Simulation summary

[r2SCAN] amorphous-phase InGaZnO₄, Ga atom (bonded to 4 O; 3.61 Å from the defect) at an O vacancy (charge 0; the missing O was bonded to 3 In and 1 Ga; nearest metals Ga at 1.8 Å, In at 2.0 Å, In at 2.3 Å, In at 2.6 Å and Ga at 3.6 Å) (remark: not checked against measurements; a learned potential made the glass; it may ionize in a larger cell; with the core hole its sign may differ): initial-state Ga 1s core-level binding energy shift relative to the Ga average in the defect-free film = -0.13 eV, defect-induced initial-state shift in the Ga 1s binding energy of the same atom = -0.04 eV